CaPtSn (Pnma), r2SCAN-relaxed structure, b < a < c by HSE06 + Boltzmann transport with a constant mean free path (remark: the same calculation in r2SCAN missed its lab check; the mean Hall coefficient's sign depends on the scattering that is assumed) -> ordinary Hall coefficient R_0 at 295 K in a weak field parallel to a (negative for electron-like carriers) 2.61 ×10⁻¹⁰ m³/C, low-field ordinary Hall constant at 295 K for a field applied along the b direction (positive if hole-like) -4.05 ×10⁻¹⁰ m³/C, R_H (ordinary, B → 0, B ∥ c, T = 295 K, negative if electron-like) -4.61 ×10⁻¹⁰ m³/C, low-field ordinary Hall constant at 295 K, averaged over field directions (positive if hole-like) -2.01 ×10⁻¹⁰ m³/C
single H2 molecule interacting with a perfect freestanding hexagonal SiO2 bilayer by r2SCAN+rVV10 -> vibrational zero-point correction to the saddle-point energy for permeation, measured from the free gas 0.079 eV
formation of 2 OH* from H2O* and O* on the Ni(111) facet by optB88-vdW//rev-vdW-DF2 (remark: the same calculation in rev-vdW-DF2 missed its lab check; a lower minimum lies just before the saddle) -> ΔE‡ from the separately adsorbed reactants 0.33 eV
reaction SiH3(a) → SiH2(a) + H(a) on IrSi(011), Si termination, b < a < c axis convention by RPBE//rev-vdW-DF2 (remark: the saddle is mainly another motion than the bond's breaking; further bonds break past the saddle) -> energy barrier for the surface reaction from the adsorbed initial state 0.43 eV
the aqueous cleavage of the Ge-O bond of Ge(OH)3-OSi(OH)3 (a cluster model of SiGe's oxide) by OH⁻, 3 further explicit waters, etchant at 1 mol/L, associative path by ωB97M-V/C-PCM//B3LYP-D4 (remark: this method missed its lab check) -> ΔG‡ at 25 °C (maximum rise in G from the reactants or any prior minimum) 30.4 kJ/mol, log10 of the Eyring rate constant per bond (s⁻¹) at 25 °C and 1 M etchant 7.5
wurtzite ZnO (P63mc), Al on Zn's site next to N on O's site, charge 0, Cs symmetry, local vibrational mode: the 5th highest of 9 by r²SCAN (remark: may lie within the host's longitudinal optical band) -> kinetic energy distribution (KED) fraction for the N atom in the defect 0.77, KE(O)/KE(mode) for O at 1.81 Å from defect Al (higher ratio of 2 such atoms) 0.03, kinetic energy fraction of the mode localized on the larger contributor of the 2 Zn neighbors at 1.94 Å from the defect N 0.03, mode KE fraction on one Zn at 1.94 Å from defect N (lower of 2 values) 0.03, KE(O)/KE(mode) for O at 1.81 Å from defect Al (lower ratio of 2 such atoms) 0.02, angle between the c axis and the displacement of the defect N atom 89 deg
gas-phase dissociation GeMe2Br2 → GeMeBr2 + CH3 by r2SCAN-D4//ωB97X-D3(BJ) (remark: not checked against measurements) -> bond dissociation energy at 0 K 3.00 eV
pair of neutral K and Mn atoms in vacuum, interaction energy as a fraction of the bare internuclear repulsion, lowest state identified by scalar-relativistic r2SCAN (remark: not checked against measurements) -> screening function φ(3 Å) 1.7e-05, screening function φ(3.25 Å) -7.32e-05
amorphous In-Ga oxide (In:Ga = 1:1), Ga atom (bonded to 5 O at 1.82 to 2.31 Å), defect-free, quenched sample 2 by r2SCAN with semicore states (remark: such values missed their lab check; a learned potential made the glass) -> C_Q (e²qQ/h) of ⁷¹Ga -26.9 MHz
addition reaction MoO2Br2 + CH4 → Mo(CH3O)(OH)Br2 in the gas phase by PW6B95-D3(BJ)//ωB97X-D3(BJ) (remark: not checked against measurements) -> reaction enthalpy ΔH_r (298 K) 102.0 kJ/mol
pair of neutral Ge and W atoms in vacuum, lowest potential curve found, separated-atom asymptote set to zero by scalar-relativistic ωB97M-V (remark: not checked against measurements) -> interatomic potential at 0.8 Å 469.7 eV, interatomic potential at 0.9 Å 285.5 eV
amorphous mixed oxide of indium, gallium and zinc in the atomic proportions 4:2:3, O atom (neighbours Ga at 1.90 Å (which has 5 O), Ga at 1.93 Å (5 O), Zn at 1.95 Å (4 O), In at 2.28 Å (6 O)), non-defective cell, melt-quench realization 1, spectrum broadened by 1 eV, photon energies calibrated using the experimental ZnO peak by LAK with a full core hole on r2SCAN geometries (remark: such values missed their lab check; a learned potential made the glass) -> photon energy at which the O K-edge absorption cross section first reaches 0.25 Mb 532.74 eV, normalized first moment of the O K-edge XAS spectrum over 528–548 eV 538.78 eV, energy of the 1st of 2 peaks in the oxygen K-edge X-ray absorption spectrum 534.7 eV, O K-edge absorption peak energy (2nd of 2 peaks) 538.5 eV